DFT results

dissociation of adsorbed SiCl3CH2CHCH2 into adsorbed SiCl2CH2CHCH2 and Cl on the Co/Si-terminated CoSi(100) surface
functional: harmonic transition-state theory on RPBE//rev-vdW-DF2
remark: DFT didn't follow the whole path
log10 of the reverse rate coefficient in s⁻¹ per surface site at 300 °C, for unit coverages of the reacting species: -1.1
base-10 logarithm of the reactive sticking coefficient at 300 °C: -10.4

Al(CH3)2Cp adsorbed on Al/Ni-terminated NiAl(110)
functional: detailed balance with unit sticking on optB88-vdW//rev-vdW-DF2
remark: the same calculation in rev-vdW-DF2 missed its lab check on binding energies
lg(k_des/s⁻¹) at T = 200 °C: 7.6
lg(k_des/s⁻¹) at T = 300 °C: 9.6
lg(k_des/s⁻¹) at T = 400 °C: 11.0

bare a-InGaZnO4, surface Zn atom (bonded to 3 O, and to Cl of the adsorbate; 1.7 Å below the adsorbate-free surface's top heavy atom) beside intact adsorbed AlCl3, coverage 0.86 per nm²
functional: HSE06 ΔSCF on r2SCAN+rVV10 geometries
remark: its lab check passed, but had no case like this; one small patch, and a learned potential made the glass
Zn 2p3/2 core-level shift with respect to the substrate line: 0.53 eV

amorphous mixed oxide of indium, gallium and zinc in the atomic proportions 10:1:1, O atom (neighbours In at 2.04 Å (which has 5 O), In at 2.22 Å (5 O), In at 2.24 Å (6 O); 2.84 Å from the defect) at an O vacancy holding one H (charge -1; as H on metal; the missing O was bonded to 4 In; nearest metals In at 2.2 Å, In at 2.4 Å, In at 2.5 Å, In at 2.6 Å and In at 2.6 Å)
functional: r2SCAN
remark: not checked against measurements; a learned potential made the glass; it may ionize in a larger cell; metals trap two of the electrons, and in HSE06 such forms are almost never as stable as charge +1; without the cell's charged background, about 0.2 eV higher per unit of positive charge; with the core hole its sign may differ
ΔEB(O 1s, initial state) with respect to the pristine-film O average: -0.01 eV
initial-state chemical shift of the O 1s XPS binding energy from the same atom's defect-free value: 0.46 eV

aqueous conversion of [TiO(CH4N2O)(OH)2(H2O)2] (distorted octahedral, singlet, ligand bound by 1 carbonyl O) to [Ti(CH4N2O)(OH)4] (trigonal bipyramidal, singlet, ligand bound by 1 carbonyl O), balanced by liquid water; ligand, in any protonation state: urea
functional: LC-ωPBE-D3(BJ)/SMD//B3LYP-D4 with no outer waters
remark: not checked against measurements
ΔG° at 25 °C: -13.3 kJ/mol

adsorbate-free Ru(0001), reacted SOCl2 (split into OS (on Ru) and 2 × Cl (on Ru)), coverage 0.99 per nm²
functional: r2SCAN on r2SCAN+rVV10 geometries
remark: other products may be lower
WF after adsorption: 5.16 eV

La/W co-substituted Pca2₁ HfO2 (La on 12.5% of cation sites, W on 6.25% of cation sites), stress-free, one quasi-random Hf26La4W2O64 cell, uniform polarization reversal with the polar and spacer layers swapping roles
functional: r2SCAN+rVV10
remark: not checked against measurements; another path to the same state is lower
energy barrier for polarization reversal: 55.3 meV per formula unit

a-GaZnO (Ga:Zn = 1:1), O atom (neighbours Ga at 1.87 Å (which has 3 O), Ga at 1.90 Å (5 O), Zn at 1.99 Å (5 O), Zn at 2.44 Å (4 O); 2.66 Å from the defect) at an O vacancy (charge +1; the missing O was bonded to 1 Ga and 2 Zn; nearest metals Ga at 1.5 Å, Zn at 2.1 Å, Zn at 2.2 Å, Ga at 2.9 Å and Ga at 3.2 Å)
functional: LAK on r2SCAN geometries
remark: not checked against measurements; a learned potential made the glass; this form is never the stable one in HSE06
¹⁷O isotropic hfcc: -82.0 MHz
smallest-magnitude principal component of the oxygen-17 hyperfine interaction: -65.0 MHz
¹⁷O HFC tensor principal value of intermediate magnitude: -66.0 MHz
principal ¹⁷O HFCC (largest in magnitude): -116 MHz

a-TiO2 with an OH site density of 4.1 sites/nm², reaction Ru(tmm)(CO)3 → Ru(tmm)(CO)2* + CO (Ru(tmm)(CO)3 = tricarbonyl(trimethylenemethane)ruthenium) at a full inhibitor layer of butylphosphonic acid (bound by BuPO3H2 + OH* → PC4H10O3* + H2O; 3.4 per nm²), 1.46 nm² cell
functional: r2SCAN+rVV10
remark: one patch of a glass that a learned potential made
interatomic distance between the reacting ruthenium and oxygen atoms at the transition state: 2.75 Å
interatomic distance between the reacting ruthenium and carbon atoms at the transition state: 2.76 Å

electron-induced fragmentation of gas-phase GaH into H⁺, a neutral gallium atom and 2 outgoing electrons
functional: r2SCAN-D4//ωB97X-D3(BJ)
remark: not checked against measurements
thermochemical onset at 0 K: 16.34 eV

bare (-111) surface of monoclinic HfO2, C atom (bonded to 2 H, N and C; one of 3 alike) of intact adsorbed Hf(NEtMe)4, coverage 0.76 per nm²
functional: HSE06 ΔSCF on r2SCAN+rVV10 geometries
remark: its lab check passed, but had no case like this
C 1s XPS binding energy referred to the vacuum level of the surface before adsorption and calibrated to a single measured peak: 290.51 eV

layer of N adatoms on the Si-terminated (10-12) surface of TaSi2, 1.53 nm² cell
functional: RPBE//rev-vdW-DF2
remark: not checked against measurements
mean reaction energy per adsorbate for forming the adlayer from N2(g), at 0.7 nm⁻²: -0.88 eV
mean reaction energy per adsorbate for forming the adlayer from N2(g), at 2.0 nm⁻²: -0.81 eV

Mg substituting for Si at the Σ11 (113)[1-10] symmetric tilt grain boundary in fluorite CoSi2, 1.07 solute atoms per nm²
functional: r2SCAN
remark: not checked against measurements
ΔE_seg, most stable site, referenced to the like site in bulk CoSi2 (negative for binding): -1.24 eV

phosphosilicate glass with one P to eight Si (modelled as Si32P4O74), reaction P=O + H2O → P(OH)-OH of one molecule with one P=O bond, at one 1.45 Å bond picked for a low transition state and for a low product, with the attacked P bonded to 4 O, and the double bond's O to 1 P
functional: transition-state theory on r2SCAN+rVV10
remark: not checked against measurements; the glass is a bond-switching model; no tunnelling or back reaction
log10(A/s⁻¹) at 900 °C (ZPE term included in A): 13.1

gas-phase EI fragmentation pathway CuCl(NH2) + e⁻ → Cu(NH2) + Cl⁺ + 2e⁻
functional: CCSD(T)//ωB97X-D3(BJ)
remark: not checked against measurements
thermochemical onset at 0 K: 16.30 eV

hydroxylated m-ZrO2(-111) at a bridging OH coverage of 4.5 nm⁻², surface Zr atom (bonded to 7 O, and to O of the adsorbate; 1.9 Å below the adsorbate-free surface's top heavy atom) beside reacted H2O2 (split into HO2 (on Zr) and H (on O)), coverage 0.75 per nm²
functional: r2SCAN ΔSCF on r2SCAN+rVV10 geometries
remark: its lab check passed, but had no case like this; its calibration, in a metal, may not carry over; other products may be lower; less sure for a transition metal in a compound
Zr 3d5/2 XPS binding energy referred to the vacuum level of the surface before adsorption and calibrated to a single measured peak: 186.34 eV